First-principles data

La5YIn4 [P4/mmm, tetragonal] by DFT-r2SCAN → ħω_p 2.48 eV, root-mean-square Fermi velocity 3.18 ×10⁵ m/s, ρ0 × λ 30.4 ×10⁻¹⁶ Ω m², minimum unscreened plasma frequency 1.22 eV, maximum plasma frequency 2.91 eV, resistivity–mean free path product along the best axis 22.2 ×10⁻¹⁶ Ω m²
Sr3Al11 [Immm, orthorhombic] by DFT-r2SCAN → ħω_p 4.32 eV, root-mean-square Fermi velocity 6.55 ×10⁵ m/s, ρ0 × λ 18.5 ×10⁻¹⁶ Ω m², minimum unscreened plasma frequency 3.71 eV, maximum plasma frequency 4.98 eV, resistivity–mean free path product along the best axis 15.1 ×10⁻¹⁶ Ω m²
Sr6Pd3Pt [P21/m, monoclinic] by DFT-r2SCAN → ħω_p 1.92 eV, root-mean-square Fermi velocity 3.39 ×10⁵ m/s, ρ0 × λ 48.3 ×10⁻¹⁶ Ω m², minimum unscreened plasma frequency 1.42 eV, maximum plasma frequency 2.32 eV, resistivity–mean free path product along the best axis 36.0 ×10⁻¹⁶ Ω m²
NiAgAs2 [P-3m1, trigonal] by DFT-r2SCAN → ħω_p 5.40 eV, root-mean-square Fermi velocity 7.69 ×10⁵ m/s, ρ0 × λ 13.5 ×10⁻¹⁶ Ω m², minimum unscreened plasma frequency 4.08 eV, maximum plasma frequency 5.94 eV, resistivity–mean free path product along the best axis 11.3 ×10⁻¹⁶ Ω m²